Computed values

We ran RPBE on Al diffusion along the Σ11 (113)[1-10] symmetric tilt grain boundary in fcc Ir (remark: the same calculation in r2SCAN missed its lab check) and found that its E_m of the substitutional Al–Ir vacancy pair along [1-10] is 1.21 eV and its E_m of the substitutional Al–Ir vacancy pair along [33-2] is 2.29 eV.